DFT results

tetragonal Ti₈Ge [I4/mmm], uniaxial strain ∥ [110]: +2% / r²SCAN / lattice parameter a: 8.800 Å / c lattice constant: 3.915 Å / crystal density: 4.993 g/cm^3 / average nearest-neighbour interatomic distance: 2.820 Å / min. Ge–1NN distance: 2.800 Å / largest Ge–ligand distance in the first coordination shell: 2.921 Å
orthorhombic Li₂HgGeS₂Se₂ [Fmm2], (001) biaxial strain, ε = -1% / SCAN+rVV10 (remark: doubtful) / hole effective mass (harmonic mean over directions): 1.050 mₑ